{"formula": "cubic LiSbSe2", "sg": "Fd-3m, no. 227", "xc": "r2SCAN+rVV10", "net moment [μB per atom]": 0.0}
{"formula": "Bi2AsTe2SI3", "sg": "P3m1", "xc": "HSE06", "calculated band gap [eV]": 1.2}